Crystal; Space group; Functional; ε∞; min. optical phonon freq. [cm-1]; Highest Γ-point phonon frequency including LO–TO splitting [cm-1]; Maximum refractive index n over all polarization directions; Largest principal Born effective charge of Hf [e]
Li2HfSe3; C2/m; r²SCAN; 7.08; 53; 341; 2.77; 6.02